interstitial hydrogen in amorphous InGaZnO4 quenched at 3 K/ps, Fermi energy at EC, chemical potential set by ½H2 by HISS (remark: a learned potential made the glass; not checked against measurements) → standard deviation over samples of the formation energy at the most stable site, charge +1 0.23 eV, standard deviation σ over samples of the formation energy E_f(q = -1) at each sample's most stable site, with q = -1 limited to hydride geometries 0.10 eV